When selenium at the phosphorus position (Se<sub>P</sub>) (site 2 of 2) in trigonal InGa<sub>2</sub>PAs<sub>2</sub> in P3m1 (substituted fraction x = 1/8) is calculated with DFT (PBEsol) (remark: doubtful), the ΔE<sub>sub</sub> is -0.04 eV. When P substituting for N (6-fold site) in Mg3MnN3 in Cmcm (1 in 12) is calculated with DFT-LDA (remark: doubtful: it includes the strain energy of another functional's geometry), the ΔE<sub>sub</sub> is 3.48 eV. We ran HSE06 hybrid DFT on titanium at the tantalum position (Ti<sub>Ta</sub>) (site 1 of 2) in monoclinic TaNbAsP in Pc (substituted fraction x = 1/8) (remark: doubtful: it includes the strain energy of another functional's geometry) and found that its ΔE<sub>sub</sub> is -0.29 eV. We ran mBEEF on sulfur at the oxygen position (S<sub>O</sub>) (site 4 of 4) in monoclinic Zn<sub>3</sub>Ta<sub>2</sub>O<sub>8</sub> in C2/c (substituted fraction x = 1/16) (remark: doubtful: it includes the strain energy of another functional's geometry) and found that its ΔE<sub>sub</sub> is 3.06 eV. When Si substituting for Ge (site 1 of 3) in La2Zn3AlGe4 in C222 (1 in 12) is calculated with r2SCAN meta-GGA, the ΔE<sub>sub</sub> is 0.24 eV. We ran PET-OMat-S (machine-learned potential) on substitutional rubidium on the potassium site (8-fold site) in K₃NbO₈ in I-42m, No. 121 (site fraction 1/12) and found that its ΔE<sub>sub</sub> is 0.08 eV. We ran BLYP on Hf substituting for Y (site 3 of 3) in Y5ScN6 in C2/m (1 in 15) (remark: doubtful: it includes the strain energy of another functional's geometry) and found that its ΔE<sub>sub</sub> is -0.54 eV. When Ga substituting for In (site 1 of 2) in In2Al4N5As in P3m1 (1 in 6) is calculated with r2SCAN meta-GGA, the ΔE<sub>sub</sub> is -1.33 eV. When Cd substituting for Al in LiHfPtAl in F-43m (1 in 8) is calculated with r2SCAN meta-GGA, the ΔE<sub>sub</sub> is 1.70 eV. When gold at the cadmium position (Au<sub>Cd</sub>) in cadmium tin phosphide chalcopyrite (substituted fraction x = 1/8) is calculated with SOGGA11 (remark: doubtful: it includes the strain energy of another functional's geometry), the ΔE<sub>sub</sub> is 0.99 eV. When tantalum at the barium position (Ta<sub>Ba</sub>) in Ruddlesden-Popper Ba<sub>2</sub>ZrO<sub>4</sub> in I4/mmm (substituted fraction x = 1/10) is calculated with r²SCAN+D3(BJ)-ATM, the ΔE<sub>sub</sub> is 6.48 eV. When tantalum at the scandium position (Ta<sub>Sc</sub>) in cubic ScVFe<sub>4</sub> in F-43m (substituted fraction x = 1/4) is calculated with r2SCAN meta-GGA (remark: doubtful), the ΔE<sub>sub</sub> is 0.64 eV. We ran PET-OMat-S (machine-learned potential) on antimony at the silicon position (Sb<sub>Si</sub>) in tetragonal MoNi<sub>2</sub>Si<sub>2</sub> in P4/mbm (substituted fraction x = 1/12) and found that its ΔE<sub>sub</sub> is 2.32 eV. When Ga substituting for Cd in CdZn2S3 in Imm2 (1 in 5) is calculated with HSE06 hybrid DFT, the ΔE<sub>sub</sub> is 1.55 eV. When bromine at the oxygen position (Br<sub>O</sub>) in orthorhombic HHgOF in P2<sub>1</sub>2<sub>1</sub>2<sub>1</sub> (substituted fraction x = 1/8) is calculated with DFT-LDA (remark: doubtful: it includes the strain energy of another functional's geometry), the ΔE<sub>sub</sub> is 1.90 eV. We ran DFT (PBEsol) on hafnium at the titanium position (Hf<sub>Ti</sub>) (8-fold site) in hexagonal Ti<sub>5</sub>Sb<sub>3</sub> in P6<sub>3</sub>/mcm (substituted fraction x = 1/20) and found that its ΔE<sub>sub</sub> is 0.42 eV. We ran rVV10 on magnesium at the molybdenum position (Mg<sub>Mo</sub>) in wolframite-type zinc molybdate (substituted fraction x = 1/4) (remark: doubtful: it includes the strain energy of another functional's geometry) and found that its ΔE<sub>sub</sub> is 6.73 eV. When tin at the antimony position (Sn<sub>Sb</sub>) in orthorhombic InAlPSb in Pmc2<sub>1</sub> (substituted fraction x = 1/8) is calculated with DFT-LDA (remark: doubtful: it includes the strain energy of another functional's geometry), the ΔE<sub>sub</sub> is 0.60 eV. We ran r2SCAN meta-GGA on bismuth at the selenium position (Bi<sub>Se</sub>) (next to 1 Y) in monoclinic Ba<sub>2</sub>YInSe<sub>5</sub> in P2<sub>1</sub> (substituted fraction x = 1/20) and found that its ΔE<sub>sub</sub> is 3.56 eV. We ran rev-vdW-DF2 on substitutional rubidium on the potassium site in KGeTe₃ in P-1, No. 2 (site fraction 1/6) (remark: doubtful: it includes the strain energy of another functional's geometry) and found that its ΔE<sub>sub</sub> is -0.05 eV. We ran optB86b-vdW on tungsten at the tin position (W<sub>Sn</sub>) in Cr3Si-type Mo<sub>3</sub>Sn (substituted fraction x = 1/8) (remark: doubtful: it includes the strain energy of another functional's geometry) and found that its ΔE<sub>sub</sub> is 0.54 eV. When N substituting for O (next to 2 Te) in Rb2TeO4 in I4/mmm (1 in 20) is calculated with DFT (PBEsol), the ΔE<sub>sub</sub> is 4.56 eV. When vanadium at the manganese position in monoclinic Y<sub>2</sub>ZnMnO<sub>6</sub> in C2/m (substituted fraction x = 1/4) is calculated with DFT (PBEsol), the ΔE<sub>sub</sub> is -1.44 eV. When titanium at the hafnium position (Ti<sub>Hf</sub>) in tetragonal MgHfBi in I4/mmm (substituted fraction x = 1/10) is calculated with DFT-LDA (remark: doubtful: it includes the strain energy of another functional's geometry), the ΔE<sub>sub</sub> is 0.09 eV. When Pb substituting for In (site 4 of 6) in In6AlSb7 in Cm (1 in 18) is calculated with MACE-MPA-0 (machine-learned potential), the ΔE<sub>sub</sub> is 0.69 eV. When Au substituting for Al in fluorite-type PtAl2 in Fm-3m (1 in 16) is calculated with DFT (PBEsol) (remark: doubtful), the ΔE<sub>sub</sub> is 1.39 eV. When potassium at the cesium position (K<sub>Cs</sub>) in trigonal CsRbZn<sub>2</sub>P<sub>2</sub> in P-3m1 (substituted fraction x = 1/4) is calculated with PET-OMat-S (machine-learned potential), the ΔE<sub>sub</sub> is -0.05 eV. When Si substituting for Al in Ti2MnPt2CuAl2 in P-4m2 (1 in 8) is calculated with DFT (PBEsol), the ΔE<sub>sub</sub> is 0.63 eV. When iridium at the platinum position (Ir<sub>Pt</sub>) in tetragonal SrPt<sub>2</sub>Cd<sub>4</sub> in P4<sub>2</sub>/mnm (substituted fraction x = 1/8) is calculated with DFT (PBEsol), the ΔE<sub>sub</sub> is 1.42 eV. When Si substituting for As in rock-salt InAs in Fm-3m (1 in 16) is calculated with r²SCAN+D3(BJ)+SOC, the ΔE<sub>sub</sub> is 1.33 eV. When Lu substituting for Y (6-fold site) in Y3RuO7 in C2221 (1 in 12) is calculated with r²SCAN+D3(BJ)-ATM (remark: not the ground state; doubtful: it includes the strain energy of another functional's geometry), the ΔE<sub>sub</sub> is 0.34 eV. When iodine at the tellurium position (I<sub>Te</sub>) (site 1 of 2) in rhombohedral La<sub>8</sub>GeP<sub>3</sub>Te<sub>4</sub> in R-3m (substituted fraction x = 1/8) is calculated with r²SCAN-L (remark: doubtful: it includes the strain energy of another functional's geometry), the ΔE<sub>sub</sub> is 0.73 eV.